NaFeGe₂O₆ (C2/c) by r2SCAN+U => Ge a-axis RMS displacement at 298 K 0.065 Å, RMS atomic displacement (Ge, b axis, 298 K) 0.074 Å, root-mean-square displacement of germanium along the c axis at 298 K 0.069 Å, O a-axis RMS displacement at 298 K 0.086 Å, RMS atomic displacement (O, b axis, 298 K) 0.100 Å, root-mean-square displacement of oxygen along the c axis at 298 K 0.094 Å
Mg₃Fe₂O₇ (Cmc2₁) by r2SCAN+U => O a-axis RMS displacement at 298 K 0.078 Å, RMS atomic displacement (O, b axis, 298 K) 0.075 Å, root-mean-square displacement of oxygen along the c axis at 298 K 0.078 Å
Nd3GaO6 (Cmc21) by r²SCAN => Nd a-axis RMS displacement at 298 K 0.068 Å, RMS atomic displacement (Nd, b axis, 298 K) 0.069 Å, root-mean-square displacement of neodymium along the c axis at 298 K 0.067 Å, Ga a-axis RMS displacement at 298 K 0.076 Å, RMS atomic displacement (Ga, b axis, 298 K) 0.069 Å, root-mean-square displacement of gallium along the c axis at 298 K 0.061 Å
Ag₄Bi₂O₅ (Pnna) by r²SCAN => O a-axis RMS displacement at 298 K 0.112 Å, RMS atomic displacement (O, b axis, 298 K) 0.143 Å, root-mean-square displacement of oxygen along the c axis at 298 K 0.121 Å
La2MnO6 (C2/c) by r2SCAN+U => La a-axis RMS displacement at 298 K 0.084 Å, RMS atomic displacement (La, b axis, 298 K) 0.075 Å, root-mean-square displacement of lanthanum along the c axis at 298 K 0.073 Å, Mn a-axis RMS displacement at 298 K 0.082 Å, RMS atomic displacement (Mn, b axis, 298 K) 0.077 Å, root-mean-square displacement of manganese along the c axis at 298 K 0.078 Å
Gd₂MgIrO₆ (P2₁/c) by r²SCAN => Ir a-axis RMS displacement at 298 K 0.053 Å, RMS atomic displacement (Ir, b axis, 298 K) 0.050 Å, root-mean-square displacement of iridium along the c axis at 298 K 0.052 Å, O a-axis RMS displacement at 298 K 0.079 Å, RMS atomic displacement (O, b axis, 298 K) 0.076 Å, root-mean-square displacement of oxygen along the c axis at 298 K 0.079 Å
Ba₃Sn₂S₇ (P2₁/c) by r2SCAN+rVV10 => S a-axis RMS displacement at 298 K 0.130 Å, RMS atomic displacement (S, b axis, 298 K) 0.143 Å, root-mean-square displacement of sulfur along the c axis at 298 K 0.125 Å
CeNbO₄ (C2/c) by r2SCAN+U => Ce a-axis RMS displacement at 298 K 0.076 Å, RMS atomic displacement (Ce, b axis, 298 K) 0.077 Å, root-mean-square displacement of cerium along the c axis at 298 K 0.079 Å, Nb a-axis RMS displacement at 298 K 0.075 Å, RMS atomic displacement (Nb, b axis, 298 K) 0.085 Å, root-mean-square displacement of niobium along the c axis at 298 K 0.066 Å